Simulation summary

[HSE06] Ge_Si substitutional defect at the Si(111)/C49-TiSi₂(131) interface, 1.3×10¹⁴/cm² (remark: an idealized interface; the same calculation in r2SCAN failed its lab check): dopant segregation energy (interface minus Si bulk) = -0.05 eV, segregation energy referenced to the C49-TiSi₂ interior (negative favours the interface) = -0.35 eV, ΔE_part = E(in C49-TiSi₂) − E(in Si) = 0.30 eV, n-type SBH modulation by the interfacial dopant, relative to the undoped contact = -0.01 eV